Calculated properties

* LiAgLu2Te4 [#10]: SCAN+rVV10 cell volume per atom 27 Å³ per atom
* LuScO3 [#194]: HSE06 cell volume per atom 13 Å³ per atom